Calculated properties

When a neutral Hf-on-Au antisite in HfNbAu in P4/nmm (24-atom cell, from the pure elements) is calculated with PET-OMAD-S (machine-learned potential), the defect formation energy is 1.60 eV.

When a neutral vacancy on the Te sublattice (V_Te) (next to 2 Sn, 1 Te and 1 Ti) in TiSn3S4Te4 in No. 12 (36 atoms per supercell, pure elements as reference) is calculated with DFT-PBEsol, the defect formation energy is 0.60 eV.

We ran r2SCAN+rVV10+SOC on a neutral S vacancy (site 5 of 9) in Hf4ZrS9Te in P3m1 (45-atom cell, from the pure elements) (remark: doubtful: it includes the strain energy of another functional's geometry) and found that its defect formation energy is 4.59 eV.

When a neutral interstitial C atom (C_i) in Zr4NbN5 in No. 166 (30 atoms per supercell, pure elements as reference) is calculated with WC (remark: doubtful: it includes the strain energy of another functional's geometry), the defect formation energy is 4.13 eV.